NbRh5 [Cmmm] by r²SCAN+SOC → volume 14.3 Å³/atom
FeBe₃ [P4/mmm], -0.8% uniaxial strain along [110] by PBEsol (remark: not the ground state) → volume 8.2 Å³/atom
NbPd₅Zn [P4/mmm] by TPSS → volume 15.7 Å³/atom
LiYSn₂ [I4/mmm] by PET-OMat-S (machine-learned potential) → volume 24.0 Å³/atom